Computed values

Q: What does r²SCAN+rVV10 give for a free-standing Hf₀.₅Zr₀.₅O₂ slab (parent phase: polar orthorhombic Pca21, orientation: (011), cation layers: 8) (polar axis c, Hf and Zr in alternate planes, at -1.5% biaxial strain, bare) (remark: not checked against measurements; it may have no barrier to the lower form; only metastable)?
A: The layer-resolved ECoN, cation layer 7 from the positive (P+) polar surface is 6.2 and the layer-resolved ECoN, cation layer 8 from the positive (P+) polar surface is 5.3.